Simulation summary

When a bilayer of GaSe-type Ga2SSe (Se-Ga-Ga-S from the bottom) on ZrS2 sliding from AbC AbbA to AbC BccB stacking (sites lettered from the bottom, anions in capitals, strained to a common lattice) is calculated with HSE06-D3(BJ) on r2SCAN+rVV10 geometries (remark: not checked against measurements), the change in electrostatic potential difference across the slab (vacuum above minus vacuum below) is -15.4 mV and the switchable 2D polarization (half the absolute change in out-of-plane dipole moment per unit area) is 0.068 pC/m.

We ran LDA on an antiparallel bilayer of H-WTe2 on ZrS2 sliding from AbC AcA to AbC BaB stacking (stacking listed bottom to top, anions in uppercase, layers strained to a common in-plane lattice constant) (remark: not checked against measurements; rough, as the gap is nearly or fully closed) and found that its change in electrostatic potential difference across the slab (vacuum above minus vacuum below) is -58.1 mV, its switchable 2D polarization (half the absolute change in out-of-plane dipole moment per unit area) is 0.257 pC/m, its sliding barrier (out of AbC AcA stacking) is 52.67 meV per unit cell, its sliding barrier per area (out of AbC AcA stacking) is 4.870 meV/Å², its sliding barrier out of AbC BaB stacking is 0.80 meV per unit cell and its peak interlayer shear stress (out of AbC AcA stacking) is 825 MPa.

When a bilayer of α-In2Se3-type In2Te3 (fourfold side down) sliding from AbBcA BcCaB to AbBcA CaAbC stacking (atomic planes listed from the bottom, A/B/C for anions and a/b/c for cations) is calculated with r2SCAN+rVV10 (remark: not checked against measurements; rough, as the gap is nearly or fully closed; a layer's own planes slip at some shifts, so it may keep its form only by symmetry), the change in electrostatic potential difference across the slab (vacuum above minus vacuum below) is 15.9 mV, the switchable 2D polarization (half the absolute change in out-of-plane dipole moment per unit area) is 0.071 pC/m, the interlayer binding energy (in AbBcA BcCaB stacking) is 15.93 meV/Å² and the peak interlayer shear stress (out of AbBcA BcCaB stacking) is 352 MPa.

We ran HSE06-D3(BJ) on r2SCAN+rVV10 geometries on an antiparallel bilayer of Bi2Se3 sliding from AbCaB CbAcB to AbCaB AcBaC stacking (sites lettered from the bottom, anions in capitals) (remark: not checked against measurements; rough at this method's coarser settings) and found that its change in electrostatic potential difference across the slab (vacuum above minus vacuum below) is -11.3 mV and its switchable 2D polarization (half the absolute change in out-of-plane dipole moment per unit area) is 0.050 pC/m.